Computed values

crystal	space group	case	method	remark	result	measured
(010)-oriented La3NPSb surface	P21/m, No. 11	12.9 Å film	SevenNet-l3i5 (machine-learned potential)	-	surface energy 0.88 J/m²	-
(001)-oriented ordered Sn0.5Ge0.25Si0.25 surface	P21/m, No. 11	20.9 Å film, hydrogen-capped	PBEsol+D3(BJ)	-	ionization energy 4.21 eV	-
La2PdSb2	P63mc, No. 186	neutral palladium self-interstitial, 40-atom cell, from the pure elements	r2SCAN meta-GGA	doubtful: it includes the strain energy of another functional's geometry	formation energy -0.14 eV	-
CoIn2Zr6	P-62m, No. 189	-	BEEF-vdW	-	density of states within about 0.4 eV of the Fermi level 1.177 states/eV per atom	-
L10 AlMn	-	-	r2SCAN meta-GGA	-	density of states within about 0.4 eV of the Fermi level 0.522 states/eV per atom; spin polarisation near the Fermi level -40.67 %; largest spin moment on one atom 2.853 μB	AlMn (τ, P4/mmm): ordered moment 1.94 μB (for Mn)
BrTeY	Pmmn, No. 59	sheet, 1 layer	DFT-LDA	-	electron affinity 4.33 eV	-
vysotskite (PdS)	P42/m	Mo substituting for Pd (site 3 of 3), 1 in 16	DFT (PBEsol)	doubtful: this method may have relaxed the cell to another structure than the given one	substitution energy 1.56 eV	-
Mo2Se4Te2Zr	-	neutral molybdenum vacancy defect (next to 5 Se and 1 Te) in a sheet, 27-atom cell	DFT (PBEsol)	-	density of states within about 0.4 eV of the Fermi level 0.570 states/eV per atom	-